Calculated properties

- α-AlF3(01-12) with one added AlF3 unit, reaction Al(OH)* + F* + H2O(g) → Al(OH)2* + HF(g) at the added Al atom (originally bonded to 5 F), 1.92 nm² cell: r2SCAN+rVV10 (remark: not checked against measurements) ligand uptake energy (negative = exothermic) 0.12 eV
- β-ZrF4(100) decorated with a single ZrF4 unit, reaction Zr(CH3COO)2* + F* + CH3COOH(g) → Zr(CH3COO)3* + HF(g) at the added Zr atom (originally bonded to 6 F), surface area of 1.54 nm² per cell: ωB97M-V//r2SCAN+rVV10 (remark: not checked against measurements; crowded by its periodic images) ligand uptake energy (negative = exothermic) -0.55 eV
- HfF4 (-111), reaction Hf(hfac)2* + F* + Hhfac(g) → Hf(hfac)3* + HF(g) at a top Hf atom (originally bonded to 6 F), surface area of 1.78 nm² per cell: r2SCAN+rVV10 (remark: not checked against measurements; a state may be metastable) ligand uptake energy (negative = exothermic) 0.28 eV
- clean (110) facet of rutile-structured SnO2, reaction Sn(OiPr)3* + iPrOH(g) → Sn(OiPr)4* + H* (on O) at a top Sn atom (originally bonded to 5 O), surface area of 1.29 nm² per cell: rev-vdW-DF2//r2SCAN+rVV10 (remark: not checked against measurements; a state may be metastable; sensitive to the slab's thickness) ligand uptake energy (negative = exothermic) -0.61 eV
- HfO2(-111) (monoclinic, fluorinated surface, 18.3 F/nm²), reaction Hf(hfac)2* + F* + Hhfac(g) → Hf(hfac)3* + HF(g) at a top Hf atom (originally bonded to 6 F; already out on the surface, 6.3 Å from its lattice site), reconstructed surface, 1.31 nm² cell: rev-vdW-DF2//r2SCAN+rVV10 (remark: not checked against measurements; crowded by its periodic images; the surface has many rebuilt forms, and lower ones may exist; the surface is metastable, as it has a lower form) ligand uptake energy (negative = exothermic) 0.60 eV
- CuCl2 (001), reaction Cu* + Cl* + CF3COOH(g) → Cu(CF3COO)* + HCl(g) at a top Cu atom (originally bonded to 4 Cl), surface area of 1.67 nm² per cell: RPBE//r2SCAN+rVV10 (remark: not checked against measurements; a lower magnetic state may exist; its electronic state is in doubt) ligand uptake energy (negative = exothermic) 1.18 eV